1. AB-type Mo-on-Mo(110) thermal ALD (A = Mo(acac)3, B = H₂O), doses: 10 Pa for 2 s then 100 Pa for 10 s, with 5 s purges, acac: acetylacetonate: a mean-field microkinetic model on optB88-vdW//rev-vdW-DF2 (worse than guessing on published processes) (remark: this model missed its lab check; the precursor already loosens a ligand as it lands; the model has no sink for the precursor's carbon, so any that stays limits growth; saturation is unsure, as dense layers rebuild the surface; self-limited growth, with solid MoC favoured) net Mo growth per cycle at 400 °C 0.55 atoms/nm²